clean Ni(111), ordered monolayer of the carboxylic acid C5H10O2 (R-COOH → RCOO* + ½ H2, R = butyl), packing density 4.81 molecules/nm², 1 per supercell | BEEF-vdW on rev-vdW-DF2 geometries (remark: not checked against measurements; uncertain by about 0.2 μB) | coating-induced spin moment change of the ferromagnetic slab: 0.2 μB per molecule
amorphous InGaZnO4 of low density (4.75 g/cm³), O atom (neighbours Ga at 1.96 Å (which has 4 O), In at 2.19 Å (5 O), In at 2.21 Å (5 O), In at 2.25 Å (5 O); 2.71 Å from the defect) at an O vacancy (charge +2; the missing O was bonded to 2 In, 1 Ga and 1 Zn; nearest metals Ga at 2.1 Å, In at 2.2 Å, In at 2.7 Å, Zn at 2.9 Å and Ga at 3.1 Å), 1 eV broadening, energy scale calibrated to ZnO's measured peak | r2SCAN with a full core hole (remark: such values missed their lab check; a learned potential made the glass; includes a lasting rearrangement of the glass) | O K-edge onset energy (σ = 0.25 Mb): 532.10 eV | O K-edge XAS centroid (528–548 eV): 538.55 eV | O K-edge XANES peak energy (peak 1 of 3): 533.3 eV | hν at the 2nd of 3 O K-edge absorption maxima: 536.3 eV | O K-edge photoabsorption peak location (no. 3 of 3): 545.5 eV